Calculated properties

Q: What does DFT-PBE give for Ga$_{2}$NP (11$\bar{2}$0) in P3m1 (film 3.6 angstroms in thickness)?
A: The ionization potential is 5.43 eV.